Computed values

Crystal  Case  Method  Remark  Quadrupole coupling C_Q of ¹⁷O [MHz]
low-density non-crystalline InGaZnO4 (mass density 4.75 g/cm³)  O atom (bonded to 1 Ga and 2 Zn; 3.02 Å from the defect) at an O vacancy holding one H (charge -1; as H on metal; the missing O was bonded to 2 In and 1 Zn; nearest metals Zn at 1.8 Å, In at 2.3 Å, In at 2.3 Å, Ga at 3.2 Å and Ga at 3.7 Å)  HSE06 on r2SCAN geometries  such values missed their lab check; a learned potential made the glass; metals trap two of the electrons, and in HSE06 such forms are almost never as stable as charge +1  5.82